Simulation summary

Si(100)-(2×1), with one OH and one H on each dimer, and every OH on the same side of the row, band of the O-H stretch of OH bonded to Si (4 modes per cell), 1.2 nm² cell
functional: r2SCAN+rVV10
d_avg of the bonds involved in the stretching mode: 0.963 Å
Cartesian interatomic force constant along the bond: 49.2 eV/Å²